ordered Hf0.5Zr0.5Ta2MoC3 [Pm, No. 6] / PET-MAD-S 1.6 (machine-learned potential) / average volume per atom 12.4 Å³/atom
Al5RhTi [P4/mmm, No. 123], iridium-on-rhodium substitution (Ir_Rh), 1 in every 4 substituted / PBEsol / mean density of states in a window of roughly ±0.4 eV centred on EF 0.413 states/eV per atom